First-principles data

| Compound | Symmetry | System | Theory | Remark | Result |
|---|---|---|---|---|---|
| MgVO3 | Cmcm | - | LDA+U | - | theoretical VBM–CBM gap 2.6 eV |
| rhombohedral TiSHBr | #160 | on the lattice of TiSHCl | r2SCAN+D3(BJ) | - | reciprocal of the direction-averaged inverse hole effective mass 1.540 m_e; median photon energy of the optical transitions 4.351 eV |
| cubic Li₆PSe₅Cl | #216 | - | LDA | doubtful | reciprocal of the direction-averaged inverse hole effective mass 1.465 m_e |
| orthorhombic CaZn | #63 | - | LDA | - | DOS within ~0.4 eV of EF 0.798 states/eV per atom |
| orthorhombic Tl₂Al₃P₃S₃ | #25 | - | PBEsol | - | reciprocal of the direction-averaged inverse hole effective mass 0.721 m_e |
| monoclinic HfNbO₄ | #12 | on the lattice of HfVO4 | PBEsol+DMFT | - | largest long-lived d-shell local moment in the paramagnetic state 0.074 μB; largest equal-time local magnetic moment of any d shell 1.433 μB; quasiparticle mass enhancement 1/Z 1.109 |
| trigonal Cs₂ReF₆ (cesium hexafluororhenate(IV)) | #164 | -0.75% biaxial strain in the (0001) plane | r2SCAN | - | magnetic moment per atom 0.3 μ_B/atom |
| hexagonal OsO₂F₄ | #169 | +1% biaxial strain in the (0001) plane | r2SCAN+D3(BJ) | without LO-TO splitting | highest-frequency Γ mode without LO–TO splitting 1021 cm^-1 |
| monoclinic Ba₂Bi₂O₅ | #14 | +1.5% uniaxial strain along [010] | PBEsol | - | electron band mass 0.57 m_e |
| monoclinic Ti₄CoNi₃Si₄ | #6 | -3% uniaxial strain along [010] | LDA | - | DOS within ~0.4 eV of EF 0.639 states/eV per atom |
| PbHg2STe2 | Imm2 | - | GW (G₀W₀@r2SCAN) | - | theoretical VBM–CBM gap 1.1 eV |
| AgAu3Sb | C2/c | - | PBEsol | without LO-TO splitting | highest-frequency Γ mode without LO–TO splitting 140 cm^-1 |